Calculated properties

We ran r2SCAN on orthorhombic Pb<sub>2</sub>Cs<sub>2</sub>Cl<sub>5</sub>Br in Amm2 and found that its average high-frequency dielectric constant is 3.564 and its isotropically averaged refractive index n(λ → ∞) is 1.888.
When rhombohedral HgCaBr<sub>2</sub> in R-3m (on the lattice of CaHgI2) is calculated with PBEsol, the average high-frequency dielectric constant is 3.110, the isotropically averaged refractive index n(λ → ∞) is 1.763 and the optical birefringence (extraordinary minus ordinary) is -0.076.
When cubic BaGeF<sub>6</sub> in Fm-3m is calculated with PBEsol, the average high-frequency dielectric constant is 1.890, the isotropically averaged refractive index n(λ → ∞) is 1.375, the optical birefringence (extraordinary minus ordinary) is 0.000 and the lowest ω<sub>opt</sub>(Γ) (< 0 if imaginary) is -34.64 cm^-1.
When Li2SnF6 in P-31m is calculated with AM05, the average high-frequency dielectric constant is 2.200, the isotropically averaged refractive index n(λ → ∞) is 1.483 and the optical birefringence (extraordinary minus ordinary) is 0.003.
When orthorhombic Cd<sub>4</sub>BeS<sub>2</sub>Se<sub>3</sub> in Imm2 is calculated with PBEsol (remark: doubtful), the average high-frequency dielectric constant is 7.080 and the isotropically averaged refractive index n(λ → ∞) is 2.661.
We ran r2SCAN on monoclinic YLaRbKS<sub>4</sub> in P2/m and found that its average high-frequency dielectric constant is 4.363 and its isotropically averaged refractive index n(λ → ∞) is 2.089.
When InNa₂AsIBr₅ in #1 is calculated with PBEsol (remark: doubtful), the average high-frequency dielectric constant is 6.377 and the isotropically averaged refractive index n(λ → ∞) is 2.525.
We ran AK13 on tetragonal TlZnCsF<sub>4</sub> in I4mm and found that its average high-frequency dielectric constant is 2.499, its isotropically averaged refractive index n(λ → ∞) is 1.581 and its optical birefringence (extraordinary minus ordinary) is -0.034.
When rhombohedral ScAg<sub>2</sub>NaCl<sub>6</sub> in R-3 (-1% uniaxial strain along [1-100]) is calculated with r²SCAN+D3(BJ), the average high-frequency dielectric constant is 3.451 and the isotropically averaged refractive index n(λ → ∞) is 1.858.
When HfThI8 in I-4m2 is calculated with EV93, the average high-frequency dielectric constant is 5.992 and the isotropically averaged refractive index n(λ → ∞) is 2.448.
When triclinic ordered Hf<sub>0.75</sub>Zr<sub>0.25</sub>O<sub>2</sub> in P1 is calculated with r²SCAN+D3(BJ), the average high-frequency dielectric constant is 4.620 and the isotropically averaged refractive index n(λ → ∞) is 2.149.
We ran PBEsol on Cd2GeO4 in C2/m (on the lattice of Cd2HfO4) (remark: doubtful) and found that its average high-frequency dielectric constant is 7.373 and its isotropically averaged refractive index n(λ → ∞) is 2.715.
We ran PBEsol on Hf₄Ir₄BiSb₃ in P-43m (remark: doubtful) and found that its average high-frequency dielectric constant is 17.12 and its isotropically averaged refractive index n(λ → ∞) is 4.138.
When K2CdCl4 in C2/m is calculated with PBEsol, the average high-frequency dielectric constant is 2.956 and the isotropically averaged refractive index n(λ → ∞) is 1.719.
When orthorhombic BiSbO<sub>3</sub> in Pna2<sub>1</sub> is calculated with r2SCAN, the average high-frequency dielectric constant is 4.937 and the isotropically averaged refractive index n(λ → ∞) is 2.222.
When tetragonal GaCd<sub>2</sub>LiTe<sub>4</sub> in I-42m (at 1.5 GPa) is calculated with N12, the average high-frequency dielectric constant is 7.794 and the isotropically averaged refractive index n(λ → ∞) is 2.792.